Calculated properties

Q: What does r²SCAN give for an O atom (bonded to 1 Ga and 2 Zn; 2.80 Å from the defect) at an O vacancy with one H 2.1 Å away (charge -1; as H on metal; the missing O was bonded to 1 Ga and 2 Zn; the metals nearest to the vacant site are Zn at 1.4 Å, Ga at 1.6 Å, Zn at 2.8 Å, Zn at 3.4 Å and Zn at 3.6 Å) in non-crystalline InGaZnO4 (remark: not checked against measurements; a learned potential made the glass; metals trap two of the electrons, and in HSE06 such forms are almost never as stable as charge +1; without the cell's charged background, about 0.2 eV higher per unit of positive charge; with the core hole its sign may differ)?
A: The initial-state contribution to the O 1s binding energy shift from the average over O atoms in the defect-free film is -0.46 eV and the defect-induced initial-state shift in the O 1s binding energy of the same atom is -0.08 eV.

Task: estimate the r²SCAN result for an O atom (bonded to 1 In and 3 Ga; 3.20 Å from the defect) at interstitial H (charge +1; as a hydroxyl; nearest metals Ga at 2.5 Å, In at 2.6 Å, Ga at 2.6 Å, Ga at 2.7 Å and In at 2.8 Å) in a-InGaO (In:Ga = 1:5) (remark: not checked against measurements; a learned potential made the glass; without the cell's charged background, about 0.2 eV higher per unit of positive charge; with the core hole its sign may differ).
Answer: initial-state contribution to the O 1s binding energy shift from the average over O atoms in the defect-free film 0.31 eV and defect-induced initial-state shift in the O 1s binding energy of the same atom -0.03 eV

Task: estimate the r²SCAN result for an O atom (bonded to 2 Ga and 2 Zn; 4.00 Å from the defect) at an O vacancy holding one H (charge +1; as H on metal; the missing O was bonded to 1 Ga and 2 Zn; nearest metals Ga at 1.7 Å, Zn at 2.0 Å, Zn at 2.1 Å, Ga at 3.0 Å and Zn at 3.4 Å) in a-GaZnO (Ga:Zn = 1:2) (remark: not checked against measurements; a learned potential made the glass; without the cell's charged background, about 0.2 eV higher per unit of positive charge; with the core hole its sign may differ).
Answer: initial-state contribution to the O 1s binding energy shift from the average over O atoms in the defect-free film 0.57 eV and defect-induced initial-state shift in the O 1s binding energy of the same atom 0.18 eV

Task: estimate the r²SCAN result for an O atom (bonded to 1 In and 3 Zn; 3.77 Å from the defect) at an O vacancy (charge +2; the missing O was bonded to 2 In and 2 Zn; nearest metals Zn at 2.2 Å, Zn at 2.2 Å, Ga at 2.7 Å, In at 2.8 Å and In at 2.9 Å) in amorphous In-Ga-Zn oxide (In:Ga:Zn = 1:1:4) (remark: not checked against measurements; a learned potential made the glass; without the cell's charged background, about 0.2 eV higher per unit of positive charge; with the core hole its sign may differ).
Answer: initial-state contribution to the O 1s binding energy shift from the average over O atoms in the defect-free film -0.12 eV and defect-induced initial-state shift in the O 1s binding energy of the same atom 0.20 eV

Task: estimate the r²SCAN result for an O atom (bonded to 4 Zn; 2.90 Å from the defect) at an O vacancy holding one H (charge +1; as H on metal; the missing O was bonded to 2 Ga and 2 Zn; nearest metals Ga at 1.8 Å, Ga at 2.1 Å, Zn at 2.4 Å, Zn at 2.4 Å and Zn at 3.5 Å) in a-GaZnO (Ga:Zn = 1:1) (remark: not checked against measurements; a learned potential made the glass; without the cell's charged background, about 0.2 eV higher per unit of positive charge; with the core hole its sign may differ).
Answer: initial-state contribution to the O 1s binding energy shift from the average over O atoms in the defect-free film 0.03 eV and defect-induced initial-state shift in the O 1s binding energy of the same atom 0.41 eV

Task: estimate the r²SCAN result for an O atom (bonded to 1 In and 2 Ga; 3.93 Å from the defect) at an O vacancy (charge +2; the missing O was bonded to 2 In and 1 Ga; nearest metals Ga at 2.1 Å, In at 2.2 Å, In at 2.3 Å, In at 3.1 Å and Zn at 3.4 Å) in a-InGaZnO (In:Ga:Zn = 3:1:1) (remark: not checked against measurements; a learned potential made the glass; without the cell's charged background, about 0.2 eV higher per unit of positive charge; with the core hole its sign may differ).
Answer: initial-state contribution to the O 1s binding energy shift from the average over O atoms in the defect-free film 0.36 eV and defect-induced initial-state shift in the O 1s binding energy of the same atom 0.34 eV

Task: estimate the r²SCAN result for an O atom (neighbours Ga at 1.91 Å (which has 5 O), In at 2.07 Å (5 O), In at 2.17 Å (5 O); 2.17 Å from the defect) at an O vacancy (charge 0; the missing O was bonded to 3 In and 1 Ga; nearest metals In at 1.8 Å, In at 2.0 Å, Ga at 2.1 Å, In at 2.7 Å and Ga at 3.7 Å) in amorphous In-Ga oxide (In:Ga = 3:1) (remark: not checked against measurements; a learned potential made the glass; it may ionize in a larger cell; with the core hole its sign may differ).
Answer: initial-state contribution to the O 1s binding energy shift from the average over O atoms in the defect-free film 0.28 eV and defect-induced initial-state shift in the O 1s binding energy of the same atom 0.34 eV

Task: estimate the r²SCAN result for an O atom (bonded to 1 In, 1 Ga and 2 Zn; 3.02 Å from the defect) at an O vacancy holding one H (charge +1; as H on metal; the missing O was bonded to 2 In, 1 Ga and 1 Zn; nearest metals Ga at 1.6 Å, Zn at 2.1 Å, In at 2.4 Å, In at 2.5 Å and Ga at 3.2 Å) in amorphous In-Ga-Zn oxide (In:Ga:Zn = 4:1:1) (remark: not checked against measurements; a learned potential made the glass; without the cell's charged background, about 0.2 eV higher per unit of positive charge; with the core hole its sign may differ).
Answer: initial-state contribution to the O 1s binding energy shift from the average over O atoms in the defect-free film 0.18 eV and defect-induced initial-state shift in the O 1s binding energy of the same atom 0.05 eV

Task: estimate the r²SCAN result for an O atom (bonded to 2 In and 1 Ga; 3.47 Å from the defect) at an O vacancy with one H 2.1 Å away (charge -1; as H on metal; the missing O was bonded to 2 In and 1 Ga; the metals nearest to the vacant site are Ga at 1.5 Å, In at 1.7 Å, In at 2.3 Å, Ga at 3.8 Å and In at 3.9 Å) in amorphous In-Ga-Zn oxide (In:Ga:Zn = 2:1:1) (remark: not checked against measurements; a learned potential made the glass; metals trap two of the electrons, and in HSE06 such forms are almost never as stable as charge +1; without the cell's charged background, about 0.2 eV higher per unit of positive charge; with the core hole its sign may differ).
Answer: initial-state contribution to the O 1s binding energy shift from the average over O atoms in the defect-free film -0.06 eV and defect-induced initial-state shift in the O 1s binding energy of the same atom 0.05 eV

Task: estimate the r²SCAN result for an O atom (bonded to 3 Ga; 2.25 Å from the defect) at interstitial H (charge -1; as a hydroxyl; nearest metals Ga at 2.4 Å, Zn at 2.5 Å, Zn at 2.7 Å, Ga at 3.2 Å and Ga at 3.2 Å) in a-GaZnO (Ga:Zn = 2:1) (remark: not checked against measurements; a learned potential made the glass; metals trap two of the electrons; without the cell's charged background, about 0.2 eV higher per unit of positive charge; with the core hole its sign may differ).
Answer: initial-state contribution to the O 1s binding energy shift from the average over O atoms in the defect-free film 0.29 eV and defect-induced initial-state shift in the O 1s binding energy of the same atom 0.06 eV

Task: estimate the r²SCAN result for an O atom (bonded to 1 In, 1 Ga and 1 Zn; 2.97 Å from the defect) at interstitial H (charge +1; as a hydroxyl; nearest metals Zn at 2.3 Å, In at 2.4 Å, Ga at 2.6 Å, In at 2.6 Å and Ga at 2.8 Å) in a-InGaZnO (In:Ga:Zn = 1:2:1) (remark: not checked against measurements; a learned potential made the glass; without the cell's charged background, about 0.2 eV higher per unit of positive charge; with the core hole its sign may differ).
Answer: initial-state contribution to the O 1s binding energy shift from the average over O atoms in the defect-free film -0.21 eV and defect-induced initial-state shift in the O 1s binding energy of the same atom 0.10 eV

Q: What does r²SCAN give for an O atom (bonded to 2 In, 1 Ga and 1 Zn; to 2 In and 1 Zn without the defect; 2.67 Å from the defect) at an O vacancy holding one H (charge +1; as H on metal; the missing O was bonded to 1 In and 2 Ga; nearest metals Ga at 1.6 Å, In at 2.5 Å, Ga at 2.8 Å, Ga at 2.8 Å and In at 3.2 Å) in a-InGaZnO (In:Ga:Zn = 2:3:1) (remark: not checked against measurements; a learned potential made the glass; includes a lasting rearrangement of the glass; without the cell's charged background, about 0.2 eV higher per unit of positive charge; with the core hole its sign may differ)?
A: The initial-state contribution to the O 1s binding energy shift from the average over O atoms in the defect-free film is 0.20 eV and the defect-induced initial-state shift in the O 1s binding energy of the same atom is 0.30 eV.